Compound & Space group & Case & Functional & Result \\
\hline
(100)-oriented MgNd$_{2}$Ni$_{2}$ surface & P4/mbm & t$_{film}$ = 3.7 Å & LDA+U & mean density of states in a window of roughly ±0.2 eV centred on E$_{F}$ 0.701 states/eV per atom; spin polarization around the Fermi energy 16.00 %; largest local magnetic moment (spin contribution) 2.966 μB \\
Sr2Sb2O7 & Cmc21 & - & r²SCAN & ρ 5.721 g/cc; avg. NN distance r$_{NN}$ 2.046 Å; cell parameter a 3.964 Å; lattice constant b 27.35 Å; lattice constant c 5.684 Å; avg. distance from Sb to its 6 NNs 1.999 Å \\
AsIn$_{3}$N$_{2}$ & P3m1 & S atom occupying a N lattice site (site 1 of 2), 1 out of 8 & PBEsol & mean density of states in a window of roughly ±0.4 eV centred on E$_{F}$ 0.175 states/eV per atom \\
Cu6InSn & P-6m2 & (11-20) surface, 13.6 Å film & r²SCAN & mean density of states in a window of roughly ±0.2 eV centred on E$_{F}$ 0.334 states/eV per atom \\